Calculated properties

formula	system	functional	remark	¹⁷O QCC (C_Q) [MHz]
amorphous InGaZnO4 (cooled at 270 K/ps)	O atom (bonded to 1 Ga and 2 Zn; to 2 Ga and 2 Zn without the defect; 3.41 Å from the defect) at an O vacancy holding two H (charge +2; as one H on metal and a hydroxyl; the missing O was bonded to 1 In, 1 Ga and 2 Zn; nearest metals Ga at 1.8 Å, In at 2.1 Å, Zn at 2.4 Å, Zn at 2.5 Å and In at 3.5 Å)	LAK on r2SCAN geometries	such values missed their lab check; a learned potential made the glass	-4.20